Computed values

[PBEsol ΔSCF on r²SCAN+rVV10 geometries] (101) face of alpha-cristobalite SiO2 with 2.4 O-bound trimethylsilyl groups and 2.4 OH groups per square nanometre, surface O atom (bonded to 2 Si; 2.7 Å below the surface's top heavy atom; one of 4 alike) (remark: its lab check passed, but had no case like this; one of several forms of this termination): core-level O 1s binding energy (from the vacuum level, calibrated to one measured line) = 536.72 eV, core-level O 1s binding-energy shift (relative to the substrate's own line) = -0.50 eV